DFT results

Q: What does r2SCAN+rVV10 give for InZn3La in Cmme, No. 67?
A: The net magnetic moment μ is 0.0 Bohr magnetons per atom.